At the DFT-r2SCAN level, ordered Zr1.5Ti0.5NbN3 (space group C2/m, #12) shows a density of 7.291 g/cm³, a mean distance to the nearest neighbour of 2.196 Å, a lattice constant a of 10.02 Å, a lattice constant b of 4.469 Å, a lattice constant c of 6.332 Å and a β of the conventional cell of 108.2 °.
At the DFT-r2SCAN level, PbLaAuSeTe2 (space group Cmcm) shows a density of 8.095 g/cm³, a mean distance to the nearest neighbour of 2.878 Å, a lattice constant a of 4.388 Å, a lattice constant b of 14.81 Å, a lattice constant c of 11.08 Å and a mean distance from the Au site to its 4 nearest neighbours of 2.747 Å.
According to DFT-PBEsol, Al3P2Sb (space group I-4m2) has a density of 3.168 g/cm³, a mean distance to the nearest neighbour of 2.437 Å, a lattice constant a of 4.034 Å, a lattice constant c of 17.05 Å and a mean distance from the Sb site to its 4 nearest neighbours of 2.605 Å.
At the r²SCAN+rVV10 level, PtSnHfSeS5 (space group P1, #1) shows a density of 5.950 g/cm³, a mean distance to the nearest neighbour of 2.445 Å, a lattice constant a of 6.037 Å, a lattice constant b of 6.200 Å, a lattice constant c of 6.241 Å and a mean distance from S to its 3 nearest neighbours of 2.512 Å.
At the DFT-r2SCAN level, ordered AlP0.8Sb0.2 (space group Imm2, #44) shows a density of 2.862 g/cm³, a mean distance to the nearest neighbour of 2.399 Å, a lattice constant a of 3.968 Å, a lattice constant b of 19.87 Å, a lattice constant c of 5.601 Å and a mean distance from the Al site to its 4 nearest neighbours of 2.434 Å.
According to DFT-HSE06, Ti3SnO8 (space group P-43m) has a density of 5.608 g/cm³, a mean distance to the nearest neighbour of 1.989 Å, a lattice constant a of 4.871 Å and a mean distance from the Ti site to its 8 nearest neighbours of 2.097 Å.
According to DFT-PBEsol, SrPbHf2S2O4 (space group Cm) has a density of 7.671 g/cm³, a mean distance to the nearest neighbour of 2.269 Å, a lattice constant a of 8.195 Å, a lattice constant b of 8.106 Å, a lattice constant c of 6.389 Å and a β of the conventional cell of 127.3 °.
At the DFT-r2SCAN level, Ir2YMg2 (space group I4/mmm, #139) shows a density of 8.908 g/cm³, a mean distance to the nearest neighbour of 2.675 Å, a lattice constant a of 4.059 Å, a lattice constant c of 11.81 Å and a mean distance from the Ir site to its first shell of neighbours of 2.465 Å.
At the r²SCAN+D3(BJ) level, Na2PtI2Br4 (space group P-1) shows a density of 4.943 g/cm³, a mean distance to the nearest neighbour of 2.632 Å, a lattice constant a of 7.142 Å, a lattice constant b of 7.223 Å, a lattice constant c of 7.223 Å and a mean distance from I to its nearest neighbour of 2.690 Å.
According to DFT-r2SCAN, ordered Ba0.5Sr0.5PdP (space group P-3m1, #164) has a density of 5.961 g/cm³, a mean distance to the nearest neighbour of 2.718 Å, a lattice constant a of 4.173 Å, a lattice constant c of 9.232 Å and a mean distance from the Sr site to its 12 nearest neighbours of 3.270 Å.
According to r²SCAN+D3(BJ), BiSnTe3 (space group R-3, #148) has a density of 6.588 g/cm³, a mean distance to the nearest neighbour of 2.843 Å, a lattice constant a of 7.503 Å, a lattice constant c of 22.04 Å and a mean distance from the Sn site to its 4 nearest neighbours of 2.762 Å.
According to DFT-r2SCAN, ordered Cs1.5Rb0.5Te (space group P-4m2, #115) has a density of 3.512 g/cm³, a mean distance to the nearest neighbour of 3.833 Å, a lattice constant a of 6.277 Å, a lattice constant c of 8.874 Å and a mean distance from the Te site to its 8 nearest neighbours of 3.844 Å.